First-principles data

DFT-HSE06 predicts that TiTa2 [I4/mmm] (on the lattice of TiV2) has a calculated band gap Eg of 0.00 eV.
DFT-r2SCAN predicts that Cu2HgPbS4 [I-42m] (at 3 GPa) has an electronic density of states near the Fermi level (within about 0.2 eV) of 0.198 states/eV per atom.
PBEsol+SOC predicts that Fe2Co [I4/mmm] (at 16 GPa) has an electronic density of states near the Fermi level (within about 0.2 eV) of 0.585 states/eV per atom, a maximum atom-resolved spin moment of 2.540 μB and a largest single-atom μ_orb (magnitude) of 0.063 μB.
HISS+SOC gives ordered CuInS0.5Te1.5 [C2] a calculated band gap Eg of 1.30 eV.
DFT (LDA) gives SrMg2Ti2O7 [Imm2] a directionally averaged hole effective mass (harmonic mean) of 1.541 m₀.
DFT-HSE06 gives Ba2OsInO6 [Fm-3m] (remark: not the ground state) a maximum atom-resolved spin moment of 1.663 μB.
MS-PBEl gives Ta2W2Ru [P-1] a volume per atom of 16.0 Å³/atom.
DFT-HSE06 gives ordered Mg0.75Cd0.25O [P-43m] a calculated Eg^dir of 3.510 eV.
r2SCAN+D3(BJ) gives Cu4Zn2Si2Se5S3 [P1] (remark: doubtful) an orientationally averaged electronic relative permittivity εr,∞ of 7.435 and a static refractive index n(0) averaged over directions of 2.727.
DFT-PBEsol predicts that BaTiN2 [I-42d] has a me* of 1.44 m₀.
DFT-PBEsol predicts that NbV3CN3 [P3m1] has a lowest zone-centre optic mode frequency (negative when imaginary) of 156.4 cm-1, a phonon-limited basal-plane resistivity at 300 K of 17.42 μΩ-cm, a c-axis ρe-ph at 300 K of 103.3 μΩ-cm, an EPC constant λ of 0.242 and an electron MFP at 300 K of 7.061 nm.
DFT-PBEsol predicts that TiW2 [Fd-3m] has an EPC constant λ of 0.225 and an electron MFP at 300 K of 14.73 nm.
DFT-PBEsol predicts that AlPS3Se [P1] (+1.6% biaxial strain in the (001) plane) (remark: without LO-TO splitting) has a top zone-centre optical mode of 533 cm-1.
DFT-HSE06 predicts that Cr2B [I4/mcm] has a formation energy per atom of 0.31 eV per atom.
DFT-PBEsol predicts that TiZrIn [P63/mmc] has a B0 of 111 GPa.
DFT-PBEsol gives CsRb2Au3 [P4/mmm] a B0 of 16 GPa.